formula; case; functional; result
intermediate minimum on the reaction profile for Zr–O scission by the F⁻ anion in the water-solvated ZrO2 model cluster Zr(OH)2F-OZr(OH)3; "3 further explicit waters, etchant at 1 mol/L, a path on which the metal first binds the new group; at this point: with the bond whole and a new group other than water on the metal"; B3LYP-D4/C-PCM; Zr(central)–O(leaving) bond length 2.222 Å
the second transition state in the aqueous cleavage of the Zr-O bond of Zr(OH)3-OZr(OH)3 (a cluster model of ZrO2) by H2O2 (keeping its O-O bond); "3 further explicit waters, etchant at 1 mol/L, a path on which the metal first binds the new group; at this point: H transfer"; B3LYP-D4/C-PCM; "Zr(central)–O(leaving) bond length 1.939 Å; magnitude of the unstable-mode frequency 612 cm^-1"
second intermediate in the aqueous cleavage of the Zr-O bond of Zr(OH)3-OZr(OH)3 (a cluster model of ZrO2) by H2O2 (keeping its O-O bond); "3 further explicit waters, etchant at 1 mol/L, a path on which the metal first binds the new group; at this point: with the bond whole and a new group other than water on the metal"; B3LYP-D4/C-PCM; Zr(central)–O(leaving) bond length 1.944 Å
gaseous ZrOBr2⁻; doublet, anion of: dibromooxozirconium; ωB97X-D3(BJ); "distance between Zr and O 1.758 Å; distance from central Zr to ligand Br 2.614 Å; angle Br-Zr-Br 129 deg; smallest Br–Zr–O valence angle 115 deg; largest bromine–zirconium–oxygen bond angle 116 deg"